Simulation summary

Formula; Symmetry; Case; Method; Remark; Result
aqueous cleavage of the Si-Si bond of SiH-Si under the dimer of a nine-atom cage cut from Si(100) and capped with H (a cluster model of silicon) by HF; -; adduct-free direct pathway, 1 M etchant, 3 added explicit waters; r2SCAN-D4/SMD//B3LYP-D4; "this method missed its lab check; no saddle was found, so a constrained structure stands in for it"; Gibbs energy of the first transition state relative to the separated reactants (Si-F forms, Si-Si breaks and 2 H transfers, 25 °C) 115.2 kJ/mol
Al; Fm-3m; unsupported nanowire of diameter 0.76 nm with its axis along [110], made, 8 atoms/cell; r²SCAN; not checked against measurements; "excess energy with respect to bulk at 0 K 0.588 eV per atom; surface excess energy based on nominal area at 0 K 1.12 J m-2"
CH2NH adsorbed on the silicon-terminated (021) face of the C49 polymorph of TiSi2 (a axis shortest, b axis longest); -; -; rev-vdW-DF2; "this method missed its lab check on binding energies; the surface itself rearranges"; "ΔG of adsorption at 200 °C and a pressure of 10 Pa, harmonic adsorbate model -0.55 eV; ΔG of adsorption at 300 °C and a pressure of 10 Pa, harmonic adsorbate model -0.27 eV; ΔG of adsorption at 400 °C and a pressure of 10 Pa, harmonic adsorbate model 0.00 eV"
InGaZnO4 with an amorphous structure; -; "O vacancy (charge +1; the missing O was bonded to 2 In, 1 Ga and 1 Zn; nearest metals In at 2.1 Å, In at 2.2 Å, Ga at 2.4 Å, Zn at 2.5 Å and In at 3.2 Å)"; HSE06 on r2SCAN geometries; "not checked against measurements; a learned potential made the glass; this form is never the stable one in HSE06"; "standard deviation of the complete electron paramagnetic resonance line shape from hyperfine coupling to indium, gallium and hydrogen nuclei 310.4 mT; standard deviation of the full EPR spectrum due to In, Ga and H hyperfine splittings excluding the largest-contributing nucleus 146.1 mT; participation ratio (PR) of the spin density as a fraction of a roughly 170-atom cell 0.053"
α-SiO2(0001) (quartz) bearing 9.7 geminal Si-OH groups per nm²; -; ordered monolayer of the aminosilane C12H29NSi (O-H* + R-SiMe2(NMe2) → O-SiMe2R* + HNMe2, R = octyl); r2SCAN+rVV10 on rev-vdW-DF2 geometries; this kind of calculation missed its lab check; energetically most favorable coverage on a per-molecule basis (out of 1.95, 2.44 and 3.25) 1.95 molecules/nm²
wurtzite Al0.75Sc0.25N doped with Ca on 18.8% of cation sites and charge-compensated by vacancies on 6.25% of the N sites; -; stress-free, Al27Sc12Ca9N45 SQS supercell, one configuration; HSE; the same calculation in r2SCAN+rVV10 missed its lab check; kt2 (electromechanical coupling) 22.6 %
Nb; Im-3m; suspended (110)-oriented film, 2.35 nm in thickness,, 10-monolayer film, J ∥ [1-1-1], 300 K; PBEsol on rescaled r2SCAN geometries; not checked against measurements; "conductance per unit width in the ballistic limit (Fermi energy shifted by -0.2 eV) 48.4 G₀/nm; conductance per unit width in the ballistic limit (Fermi energy shifted by -0.1 eV) 46.3 G₀/nm; conductance per unit width in the ballistic limit (Fermi energy shifted by +0.1 eV) 42.6 G₀/nm; conductance per unit width in the ballistic limit (Fermi energy shifted by +0.2 eV) 39.8 G₀/nm"
gaseous TeH(NEtMe); -; name: (ethylmethylamido)hydridotellurium; ωB97M-V//ωB97X-D3(BJ); "not checked against measurements; the ion is at best metastable"; adiabatic ionization energy (AIE) 7.41 eV